BEEF-vdW run on BeSnSeTe [P6_3mc] finished: c13 = 4.28 GPa, c33 = 9.11 GPa, c44 = 2.21 GPa, ν_H = 0.242
GGA-PBEsol run on InAl4P5 [I-4] finished: c13 = 63.58 GPa, c33 = 121.3 GPa, c44 = 56.15 GPa, ν_H = 0.279, Vickers hardness (empirical model) = 6.472 GPa, longitudinal wave velocity of the polycrystalline aggregate = 6.895 km s⁻¹
GGA-PBEsol run on CdPdScBa [R3m] finished: c13 = 22.36 GPa, c33 = 41.65 GPa, c44 = 12.74 GPa, ν_H = 0.308, longitudinal wave velocity of the polycrystalline aggregate = 3.203 km s⁻¹, transverse wave speed c_T in a polycrystalline solid = 1.688 km s⁻¹
GGA-PBEsol run on CoYF6 [R-3] finished: c13 = 5.15 GPa, c33 = 47.87 GPa, c44 = 18.08 GPa, largest single-site spin moment (m_max) = 3.109 Bohr magnetons, ν_H = -0.164, longitudinal wave velocity of the polycrystalline aggregate = 2.913 km s⁻¹
GGA-PBEsol run on GeSn2C3 [P3m1] finished: c13 = 57.99 GPa, c33 = 340.5 GPa, c44 = 85.86 GPa, ν_H = 0.222, Vickers hardness (empirical model) = 15.11 GPa, longitudinal wave velocity of the polycrystalline aggregate = 6.531 km s⁻¹
BLYP run on MgRb2SiTe4 [I-42m] finished: c13 = 4.37 GPa, c33 = 42.19 GPa, c44 = 3.58 GPa, ν_H = 0.297, longitudinal wave velocity of the polycrystalline aggregate = 2.333 km s⁻¹, transverse wave speed c_T in a polycrystalline solid = 1.254 km s⁻¹
LDA run on Hg2SiTe4 [I-42m] finished: c13 = 26.58 GPa, c33 = 37.87 GPa, c44 = 21.59 GPa, ν_H = 0.305, longitudinal wave velocity of the polycrystalline aggregate = 2.657 km s⁻¹, transverse wave speed c_T in a polycrystalline solid = 1.408 km s⁻¹
r²SCAN run on AlZr2Mg [P4/mmm] finished: c13 = 48.28 GPa, c33 = 137.2 GPa, c44 = 66.23 GPa, ν_H = 0.280, longitudinal wave velocity of the polycrystalline aggregate = 5.417 km s⁻¹, transverse wave speed c_T in a polycrystalline solid = 2.994 km s⁻¹